Simulation summary

Tetrakis(dimethylamido)zirconium adsorbed on a-Si3N4 with 4.3 NH2/nm² and 4.3 NH/nm² (1.16 nm² cell) was studied in transition-state theory on ωB97M-V//r2SCAN+rVV10 (remark: not checked against measurements; one patch of a glass that a learned potential made; the slab has a lower form), where its activation energy of non-dissociative desorption at 250 °C (Arrhenius) equals 1.21 eV, its 150 °C rate constant for desorption as the intact molecule, as log10(k/s⁻¹) equals 6.5, its 250 °C rate constant for desorption as the intact molecule, as log10(k/s⁻¹) equals 9.2, its 350 °C rate constant for desorption as the intact molecule, as log10(k/s⁻¹) equals 11.1 and its 450 °C rate constant for desorption as the intact molecule, as log10(k/s⁻¹) equals 12.4.
A single vacancy in Ge (net spin 1 μB at charge -3 and 0 μB at charge -4) was studied in DD-r2SCAN (remark: one charge would lose its carrier to a band; such values missed their lab check), where its structural relaxation energy of the q = -3 state from the atomic positions of the q = -4 state equals 0.05 eV, its Huang–Rhys factor for lattice relaxation after the charge-state change -4 → -3, evaluated in charge state -3 equals 4.9, its accepting-mode phonon energy ħΩ for charge state -3, along the -3/-4 configuration coordinate equals 11 meV, its structural relaxation energy of the q = -4 state from the atomic positions of the q = -3 state equals 0.07 eV, its Huang–Rhys factor for lattice relaxation after the charge-state change -3 → -4, evaluated in charge state -4 equals 5.7 and its accepting-mode phonon energy ħΩ for charge state -4, along the -3/-4 configuration coordinate equals 11 meV.
Within HSE06 + Boltzmann transport with a constant mean free path, La3MgBi5 (P63/mcm, no. 193) (r2SCAN structure) (remark: the same calculation in r2SCAN missed its lab check; without dispersion, so weakly bound layers or chains may lie too far apart; a component's sign depends on the scattering that is assumed) is found to have an ordinary Hall coefficient for B ∥ a and ωcτ ≪ 1 at 295 K (RH < 0 for electrons) of -1.28 ×10⁻¹⁰ m³/C, a 295 K low-field ordinary Hall coefficient (B along c, electrons negative, holes positive) of 17.6 ×10⁻¹⁰ m³/C and an orientationally averaged weak-field ordinary Hall coefficient at 295 K of 5.01 ×10⁻¹⁰ m³/C.
An inhibitor layer of butylphosphonic acid (bound by BuPO3H2 + OH* → PC4H10O3* + H2O) on amorphous SiO2 with 4.1 OH/nm² (1.45 nm² cell) was studied in r2SCAN+rVV10 (remark: this method missed its lab check on layers' densities and losses; one patch of a glass that a learned potential made; the reference surface relaxed to a lower form; the slab has a lower form), where its areal density at saturation (limit: no sites left, or further molecules bound more than 0.6 eV less strongly than the first) equals 3.4 molecules per nm².
Within ωB97M-V//ωB97X-D3(BJ), gaseous TeMe(NHMe) (name: methyl(methylamido)tellurium) (remark: not checked against measurements; spin-contaminated; the ion is at best metastable) is found to have an anion vertical detachment energy of 1.25 eV.
Within HSE06, Mo at an interstitial site in LiNbO3-type LiTaO3 is found to have a nearest-neighbour Mo–O distance, charge state 0 of 2.15 Å.
Within r²SCAN, an In atom (bonded to 5 O; 3.45 Å from the defect) at an O vacancy (charge 0; the missing O was bonded to 1 In, 1 Ga and 1 Zn; nearest metals In at 1.6 Å, Ga at 1.6 Å, Zn at 2.7 Å, Zn at 3.1 Å and Ga at 3.4 Å) in a-InGaZnO4 (remark: not checked against measurements; a learned potential made the glass; with the core hole its sign may differ) is found to have an initial-state In 1s core-level binding energy shift relative to the In average in the defect-free film of -0.01 eV and an initial-state ΔBE(In 1s) vs. the same atom without the defect of 0.04 eV.
Co/Si-terminated CoSi(100) with one Si atom in the outermost plane replaced by Zn was studied in BEEF-vdW on rescaled rev-vdW-DF2 geometries (remark: the same calculation in rev-vdW-DF2 missed its lab check on pure metals), where its energy of the impurity at this site relative to the same kind of site 4.4 Å deep (negative means more stable here) equals -0.39 eV.
Within optB88-vdW//r2SCAN+rVV10, the reaction Ru(tmm)(CO)3 → Ru(tmm)(CO)2* + CO* (Ru(tmm)(CO)3 = tricarbonyl(trimethylenemethane)ruthenium) at a full inhibitor layer of benzenethiol (bound by PhSH → C6H5S* + ½ H2; 2.8 per nm²) on clean TiN(100) surface (1.78 nm² cell) (remark: not checked against measurements; a higher saddle may lie on the way; from a constrained structure, not a true saddle; other bonds change too) is found to have a transition-state level, with the zero of energy at the separated reactants of 0.55 eV and a ΔETS = ETS(with inhibitor) − ETS(without inhibitor), best site on each surface of 1.12 eV.
Within r²SCAN, Zr-doped o-HfO2 (Pca2₁) at 25% of the cation sites, with the dopants layered in successive adjacent cation planes perpendicular to a (stress-free, Hf24Zr8O64 cell, single domain, axis 1 the long one and 3 along the polarization as counted from fluorite) (remark: not checked against measurements) is found to have an e33 of -1.33 C/m2, an e31 of -1.84 C/m2, an e32 of -1.56 C/m2, an e15 of -0.29 C/m2 and an e24 of 0.65 C/m2.
Within PBE0-D3(BJ)//ωB97X-D3(BJ), the unimolecular decomposition of SiHFBr(g) to SiHF(g) and Br(g) (remark: not checked against measurements) is found to have a D_0 of 2.89 eV.
The reaction Sn (adatom) + Sb (top layer) → Sn (top layer) + Sb (adatom) (an adatom's exchange into the top layer) on clean Sb-terminated Si(001)-(2×1) (2.36 nm² cell) was studied in HSE06-D3(BJ)//r2SCAN+rVV10 (remark: not checked against measurements; the path was followed in a higher electronic state), where its reaction energy, E(products) − E(reactants) equals 0.78 eV.